r2SCAN meta-GGA run on C replacing O, plus added H, near the interface of an amorphous Al2O3 layer on amorphous InGaZnO4, 2.8 Å from interface 1 on the amorphous InGaZnO4 side (remark: one site in one model; one charge is only metastable; the glass itself may hold the carrier; the passivant doesn't stay bonded at the defect; includes a wider rearrangement of the stack; an unsure charge correction; its depth differs with its charge; the same calculation in HSE06 missed its lab check) finished: (+7/+5) charge transition level above the VBM of amorphous InGaZnO4 = 1.93 eV, (+7/+3) charge transition level above the VBM of amorphous InGaZnO4 = 1.76 eV, (+5/+4) charge transition level above the VBM of amorphous InGaZnO4 = 2.19 eV
r2SCAN meta-GGA run on amorphous In-Zn oxide (In:Zn = 2:1), O atom (bonded to 3 In and 1 Zn at 2.13 to 2.30 Å), defect-free, quenched sample 3 (remark: such values missed their lab check; a learned potential made the glass) finished: ¹⁷O C_Q = 2.62 MHz, electric-field-gradient (EFG) asymmetry η = 0.56
r2SCAN+rVV10 run on Zr single atom on pristine 1T-phase HfSe2 monolayer, free-standing, transition state for permeation through the layer finished: atom-to-midplane distance of the sheet = 0.97 Å, net Bader charge of Zr = 1.49 e, minimum Zr–Se separation = 2.52 Å, minimum Zr–Hf separation = 2.91 Å, distortion energy of the sheet = 5.11 eV
r2SCAN molecular dynamics run on rearranged form of fluorinated rutile TiO2(110), with terminal F and bridging F, recoil ejection of F from the surface, single recoil event of 6.419 eV, outermost F knocked outward at 0° to the surface normal, 1 F-Ti bond to the substrate, 1.15 nm² supercell at 0 K finished: force on fluorine directed back towards the surface at 7.01 fs = 4.08 eV/Å, force on fluorine directed back towards the surface at 15.67 fs = 2.95 eV/Å, force on fluorine directed back towards the surface at 26.98 fs = 1.69 eV/Å, force on fluorine directed back towards the surface at 38.99 fs = 0.86 eV/Å, force on fluorine directed back towards the surface at 56.27 fs = 0.30 eV/Å
HSE06 on r2SCAN geometries run on single Ag impurity atom in glassy SiOₓ with x = 1.5, Fermi level in the centre of the gap (remark: not checked against measurements; the glass is a bond-switching model; charge or spin leaves the guest in some cells) finished: ground-state charge state = 0.00 e
HSE06 hybrid DFT run on near-interface V_Si at SiO2/4H-SiC(1-100), site bonded to 3 C + 1 O, 4H-SiC region, 1.1 Å from interface 2 (remark: one site in one model; the defect moves or rebonds away from this site) finished: net magnetic moment (spin only) in charge state +2 = 0.00 μ_B, minimum cross-vacancy O-C distance, q = +2 = 1.31 Å
r2SCAN+rVV10 run on SnF4 (001) surface, reaction Sn* + 4 F* + CH3CN(g) → Sn vacancy + SnF4(CH3CN)(g) at a top Sn atom (originally bonded to 6 F), A = 1.65 nm² per surface cell (remark: not checked against measurements) finished: ΔE_overall per atom removed = 3.69 eV
HSE06 on r2SCAN geometries run on amorphous oxide of In and Ga in the atomic ratio 2:1, O atom (bonded to 2 In and 1 Ga; 3.00 Å from the defect) at an O vacancy (charge 0; the missing O was bonded to 2 In and 1 Ga; nearest metals Ga at 1.6 Å, In at 1.9 Å, In at 2.6 Å, Ga at 3.1 Å and In at 3.6 Å) (remark: such values missed their lab check; a learned potential made the glass) finished: ¹⁷O C_Q = 5.98 MHz
HSE06 ΔSCF on r2SCAN geometries run on ordered Hf0.5Zr0.5O2 (Pc), complex formed by a scandium-on-hafnium substitution and a carbon-on-oxygen substitution (Sc_Hf–C_O), polar orthorhombic phase, Hf and Zr in alternate (001) planes, charge +1, on the O site with 2 Hf at 2.04 to 2.13 Å and 1 Zr at 2.17 Å, atom: C with 2 O at 1.44 to 1.56 Å, 1 Zr at 2.17 Å, 1 Sc at 2.24 Å and 1 Hf at 2.37 Å, part of the defect (remark: such values missed their lab check; the ground state's spin is unsure) finished: C 1s core-level binding energy shift relative to substitutional C on the O site in charge state -2 = 5.33 eV
r2SCAN meta-GGA run on amorphous InGaZnO4 (cooled at 3 K/ps), O atom (bonded to 3 In and 1 Ga at 1.99 to 2.23 Å), defect-free, quenched sample 6 (remark: such values missed their lab check; a learned potential made the glass) finished: ¹⁷O C_Q = 2.55 MHz, electric-field-gradient (EFG) asymmetry η = 0.56
ωB97X-D3(BJ) run on saddle point for the gas-phase B(CH3)3 + CH3SH → B(CH3)2(SCH3) + CH4 protonolysis reaction, singlet pathway finished: H···C separation in the nascent bond = 1.43 Å, Mayer bond order of the forming H-C bond = 0.32
r2SCAN+rVV10//rev-vdW-DF2 run on the reaction SiBr3I* → SiBr2I* + Br* on Si-terminated Mo5Si3(110) (remark: the same calculation in rev-vdW-DF2 missed its lab check; DFT didn't follow the whole path) finished: transition-state energy relative to the adsorbed reactant = 0.18 eV, apparent activation barrier, referenced to the gas-phase reactant = -0.59 eV
r2SCAN ΔSCF on r2SCAN+rVV10 geometries run on pristine copper (111) substrate, Cl atom (in a molecule with no bond to the surface; bonded to Si; one of 3 alike) of intact adsorbed Si(nPr)Cl3, adsorbed at an areal density of 1.14/nm² (remark: not checked against measurements; at best metastable, as a reacted form is lower) finished: core-level Cl 2p3/2 binding-energy shift (relative to Cl bonded to Si in gaseous Si(nPr)Cl3, after adding the adsorbate-free surface's work function) = -1.03 eV, initial-state part of the Cl 2p3/2 shift (relative to Cl bonded to Si in gaseous Si(nPr)Cl3, after adding the adsorbate-free surface's work function) = 0.81 eV, final-state (screening) part of the Cl 2p3/2 shift (relative to Cl bonded to Si in gaseous Si(nPr)Cl3, after adding the adsorbate-free surface's work function) = -1.84 eV
DD-RSH-CAM run on zincblende ZnSe (F-43m), scandium-on-zinc substitution (Sc_Zn) (remark: less sure for a partly filled d or f shell; this method missed its lab check) finished: ε(+/0) − E_v = 2.94 eV, donor ionization energy (+/0) = 0.14 eV
r2SCAN-D4/SMD//B3LYP-D4 run on aqueous cleavage of the As-O bond of As(OH)2-OAs(OH)2 (a cluster model of the native oxide of a III-V compound of As) by OH⁻, 3 added explicit waters, c(etchant) = 1 mol/L, along the associative path (remark: this method missed its lab check; no saddle was found, so a constrained structure stands in for it; in ωB97M-V/SMD it lies below a neighboring minimum, so is no barrier from that side) finished: G(TS2) − G(separated reactants) for the As–O bond-breaking step at 25 °C = 21.3 kJ mol⁻¹
r2SCAN ΔSCF run on amorphous Al2O3 between Mo(110) electrodes with 6.2 more O per nm², Mo atom (bonded to 1 H at 1.85 Å and 10 Mo at 2.62 to 3.16 Å; bonded to the added H; 2.0 Å into the electrode from the electrode's outer plane) at interstitial H (3.3 Å into the electrode from the electrode's outer plane) in a stack (remark: atoms' shifts narrowly missed their lab check; one small model of the interface; the stack has a lower, rebuilt form) finished: Mo 3d5/2 BE (vs. E_F, calibrated to one measured line) = 228.07 eV, Mo 3d core-electron binding energy (CEBE) minus its mean inside the electrode without the defect = 0.00 eV
PW6B95-D3(BJ)//ωB97X-D3(BJ) run on gas-phase oxidative addition of SiH4 to the iridium complex Ir(hfac)(CO)2, yielding IrH(SiH3)(hfac)(CO)2, hfac: hexafluoroacetylacetonate (remark: the same calculation in ωB97M-V missed its lab check on activation energies) finished: ΔH‡(298 K) relative to separated reactants on the singlet surface = 54.3 kJ mol⁻¹
HSE06 hybrid DFT run on alpha-Al2O3, interstitial gold diffusion, path: the lowest for long-range travel, charge +1 (remark: not checked against measurements) finished: E_mig = 1.40 eV, volume of migration, defined as +∂E_m/∂p = -0.3 Å^3, strain derivative of the migration barrier for biaxial strain in the (001) plane (tensile positive) = -21 meV/%, minimum strain derivative of the migration barrier over orientations, uniaxial stress along [100] (tensile strain positive) = -88 meV/%, highest change in migration barrier per unit tensile strain over all orientations, uniaxial stress along [100] = 110 meV/%
RPBE-D3(0) on r2SCAN+rVV10 geometries run on one H atom on free-standing graphene with a six-atom hole (one ring) whose 6 rim atoms each carry one H (remark: barely checked against measurements) finished: adsorption energy at the most favorable site (isolated-atom reference, positive if exothermic) = 1.93 eV, energy relative to ½ H2, at its deepest site = 0.36 eV, energy relative to an adatom on the pristine sheet, at its deepest site = -1.10 eV
r2SCAN+rVV10 run on HBr on Ge(110) terminated by one H atom per surface Ge atom, coverage 0.74 × 10¹⁴ cm⁻², molecular state (remark: not checked against measurements) finished: adsorption energy (negative if bound) = -0.16 eV
ωB97M-V/SMD//B3LYP-D4 run on TS-1 of the aqueous oxidation of the Ge–Si bond of GeH(OH)2–SiH3 (cluster representing SiGe) by ClO⁻, 3 further explicit waters, etchant at 1 mol/L, multistep oxidation; at this point: Si-O forms finished: Wiberg bond index (WBI) for the Ge-Si bond to the departing group = 0.90, IAO atomic charge at the Ge centre = 0.98 e, IAO partial charge of the leaving silicon atom = 0.45 e
LAK on r2SCAN geometries run on amorphous phase of In-Ga-Zn-O with 1:4:1 cation stoichiometry, Ga atom (bonded to 4 O; 2.92 Å from the defect) at an O vacancy (charge 0; the missing O was bonded to 2 Ga and 1 Zn; nearest metals Zn at 1.3 Å, Ga at 1.5 Å, Ga at 2.9 Å, Ga at 3.2 Å and Ga at 3.3 Å) (remark: such values missed their lab check; a learned potential made the glass) finished: ⁷¹Ga NMR quadrupolar coupling parameter C_Q = -23.2 MHz
r2SCAN+rVV10 run on pristine cobalt (0001) substrate, Cl atom (bonded to Mo) of intact adsorbed MoOCl4, adsorbed at an areal density of 1.19/nm² (remark: at best metastable, as a reacted form is lower) finished: interatomic distance between bonded Cl and Mo atoms = 2.31 Å, height h above the top non-H atom of the adsorbate-free slab = 4.4 Å
r2SCAN ΔSCF run on amorphous oxide of Ga and Zn in the atomic ratio 1:5, Zn atom (neighbours O at 1.86, 1.93, 1.97 and 2.11 Å; nearest metal Zn at 2.58 Å; 2.84 Å from the defect) at interstitial H (charge +1; as a hydroxyl; nearest metals Zn at 2.4 Å, Ga at 2.5 Å, Zn at 2.6 Å, Zn at 2.6 Å and Zn at 2.8 Å) (remark: not checked against measurements; a learned potential made the glass; includes a lasting rearrangement of the glass; without the cell's charged background, about 0.2 eV higher per unit of positive charge) finished: ΔE_B(Zn 2p) with respect to the pristine-film Zn average = -0.06 eV